1. am-SiO<sub>2</sub> with a surface OH concentration of 4.1 per nm², C atom (in C9H24HfN3; bonded to 3 H and C; one of 3 alike) of the adsorbed product of the step O-H* + Hf(NEtMe)4 → O-Hf(NEtMe)3* + HNEtMe, surface coverage 0.69 nm⁻²: HSE06 ΔSCF on r2SCAN+rVV10 geometries (remark: its lab check passed, but had no case like this; one small patch, and a learned potential made the glass; the surface is metastable, as it has a lower form; the product may have lower forms) C 1s XPS peak position on a binding-energy scale zeroed at the adsorbate-free surface's vacuum level and calibrated with one measured line 290.28 eV